First-principles data

GFN1-xTB (tight binding) predicts that zinc blende Si0.5Sn0.5 has a relative energy vs. the P3m1 polymorph of 50.17 meV atom⁻¹.